| Compound | Space group | Method | Result |
|---|---|---|---|
| orthorhombic AgBiCuS4Sb | Pmn21 | r²SCAN+D4 | density 5.78 g/cm³; energy above competing phases 35 meV/atom |
| hexagonal B6TaTi2 | P6/mmm | DFT (r2SCAN) | density 7.23 g/cm³; energy above competing phases -11 meV/atom; cohesive energy 7.06 eV/atom; states at Fermi level 0.22 per eV per atom |